Computed values

[HSE06+D3(BJ)] Te2Se [No. 164] (remark: doubtful: it includes the strain energy of another functional's geometry): ΔE (vs. P63mc phase) = 11.20 meV per atom